{"formula": "CoNi2InSb", "sg": "P3m1", "case": "on the lattice of PdNi2InSb", "xc": "PET-OMat-S (machine-learned potential)", "Voigt–Reuss–Hill shear modulus [GPa]": 37.80, "Young's modulus (Voigt–Reuss–Hill average) [GPa]": 97.98, "elastic modulus C11 [GPa]": 138.5, "elastic modulus C12 [GPa]": 81.50, "elastic modulus C13 [GPa]": 36.24, "elastic modulus C33 [GPa]": 140.7}
{"formula": "rhombohedral In4BAs4Sb", "sg": "#160", "xc": "MACE-MPA-0 (machine-learned potential)", "Voigt–Reuss–Hill shear modulus [GPa]": 19.12, "Young's modulus (Voigt–Reuss–Hill average) [GPa]": 51.47, "elastic modulus C11 [GPa]": 81.30, "elastic modulus C12 [GPa]": 44.61, "elastic modulus C13 [GPa]": 35.90, "elastic modulus C33 [GPa]": 106.6}